inverse Heusler Fe2CoAl / optB88-vdW / net magnetic moment μ 1.19 μ_B/atom
trigonal In6Ga12As3Bi2Sb13 (No. 143), far configuration / HSE / calculated ε(lowest unoccupied) − ε(highest occupied) 0.021 eV
monoclinic NbWS3Se (No. 6) / optB88-vdW / average volume per atom 19.7 Å³ per atom
monoclinic strontium lanthanum silver selenide (SrLaAgSe3) (No. 11) / HSE / ΔHf -1.74 eV atom⁻¹
CsCl-type FeSi / PBEsol+DMFT / highest long-lived on-site d-electron moment in the paramagnetic (PM) phase 0.109 μ_B / maximum instantaneous local moment of a d shell 1.553 μ_B / mass enhancement m*/m 1.309
cubic barium calcium ruthenium oxide (Ba2CaRuO6) (No. 225), point defect Ta_Ca, substitution level 1/4 / MS-B86bl (remark: not the ground state; doubtful: it includes the strain energy of another functional's geometry) / substitution energy -3.05 eV
Ca2Pd2In3 intermetallic, (110)-oriented film, slab thickness of about 8 Å, surface indexed in the ordered cell / LDA / average DOS within approximately ±0.2 eV of the Fermi level 0.515 states/eV per atom
B2 RuAl (Pm-3m), Cr substituting for Al, 1 in 16 / AM05 / average DOS within approximately ±0.4 eV of the Fermi level 0.795 states/eV per atom
monoclinic beryllium cadmium mercury telluride (BeCdHgTe3) (No. 8), neutral point defect V_Be, periodic cell with 36 atoms / GGA-PBEsol / calculated max. energy gap near EF 0.729 eV / calculated ε(lowest unoccupied) − ε(highest occupied) 0.000 eV
hexagonal hafnium gold arsenide (Hf6AuAs2) (No. 189) / MACE-MPA-0 (machine-learned potential) / C44 81.11 GPa / Hill-averaged Poisson ratio 0.334 / vL (polycrystal) 4.051 km/s / transverse acoustic velocity vT in polycrystalline form 2.023 km/s / Debye temperature derived from elastic moduli 250.3 K
tetragonal Pt3Ag intermetallic (No. 139) / r²SCAN / lattice parameter along the a axis 3.965 angstrom / cell parameter along the c axis 7.958 angstrom
RbInMo2O8 (P-3m1), S substituting for O (1-fold site), 1 in 24 / r²SCAN / lattice parameter along the a axis 5.866 angstrom / cell parameter along the c axis 7.625 angstrom / mean nearest-neighbor distance dNN of the dopant site 2.179 angstrom / change in average atomic volume 0.739 %